{"compound": "CaAl2Te4", "space_group": "P4/nbm", "system": "interstitial Te", "method": "r2SCAN+rVV10 with HSE06 band edges", "charge-state transition level (2+/1+) referenced to the VBM [eV]": 1.12, "charge-state transition level (2+/1+) under the CBM [eV]": 0.85, "charge-state transition level (1+/0) referenced to the VBM [eV]": 1.22, "donor ionization energy (1+/0) [eV]": 0.75, "acceptor ionization energy (0/1-) [eV]": 1.73, "charge-state transition level (0/1-) under the CBM [eV]": 0.24}
{"compound": "α-Al2O3", "space_group": "R-3c", "system": "interstitial Zn", "method": "r2SCAN with HSE06 band edges", "remark": "further charges may be stable", "charge-state transition level (2+/0) referenced to the VBM [eV]": 6.68, "charge-state transition level (2+/0) under the CBM [eV]": 1.41, "charge-state transition level (0/2-) referenced to the VBM [eV]": 7.68, "charge-state transition level (0/2-) under the CBM [eV]": 0.42}
{"compound": "2H-SiC", "space_group": "P63mc", "system": "substitutional B impurity at the C site", "method": "r2SCAN with HSE06 band edges", "acceptor ionization energy (0/1-) [eV]": 0.82, "charge-state transition level (0/1-) under the CBM [eV]": 2.34, "experiment": "SiC (6H, P63mc): defect level above the valence band 0.65 eV (for B, acceptor), defect level above the valence band 0.39 eV (for B, acceptor, Hall analysis)"}
{"compound": "monoclinic ZnGaInO4", "space_group": "P2/m", "system": "substitutional F impurity at the O site neighboring a substitutional Li impurity at the Zn site, ordered arrangement of the alloy atoms", "method": "PBE0", "charge-state transition level (2+/1+) referenced to the VBM [eV]": 0.43, "charge-state transition level (1+/0) referenced to the VBM [eV]": 0.55}
{"compound": "tetragonal Au2SrS2", "space_group": "I41/amd", "system": "S self-interstitial", "method": "hybrid DFT (HSE06)", "remark": "further charges may be stable", "charge-state transition level (0/2-) referenced to the VBM [eV]": 2.18, "charge-state transition level (0/2-) under the CBM [eV]": 0.25}
{"compound": "orthorhombic Ba4B2ON4", "space_group": "Cmce", "system": "N vacancy", "method": "r2SCAN with HSE06 band edges", "remark": "further charges may be stable", "charge-state transition level (1+/0) referenced to the VBM [eV]": 3.17, "donor ionization energy (1+/0) [eV]": 0.84, "acceptor ionization energy (0/1-) [eV]": 3.44, "charge-state transition level (0/1-) under the CBM [eV]": 0.56, "charge-state transition level (1-/2-) referenced to the VBM [eV]": 3.71, "charge-state transition level (1-/2-) under the CBM [eV]": 0.29}
{"compound": "cubic ordered Mg0.75Zn0.25S", "space_group": "P-43m", "system": "Zn-on-S antisite", "method": "DD-RSH-CAM", "charge-state transition level (4+/3+) referenced to the VBM [eV]": 1.30, "charge-state transition level (4+/3+) under the CBM [eV]": 3.81, "charge-state transition level (3+/2+) referenced to the VBM [eV]": 1.32, "charge-state transition level (3+/2+) under the CBM [eV]": 3.78, "charge-state transition level (2+/1+) referenced to the VBM [eV]": 3.21, "charge-state transition level (2+/1+) under the CBM [eV]": 1.89}
{"compound": "cubic ordered Hg0.75Zn0.25S", "space_group": "P-43m", "system": "substitutional Li impurity at the Hg site", "method": "r2SCAN+rVV10 with HSE06 band edges", "remark": "further charges may be stable", "charge-state transition level (1+/1-) referenced to the VBM [eV]": 0.06, "charge-state transition level (1+/1-) under the CBM [eV]": 0.98}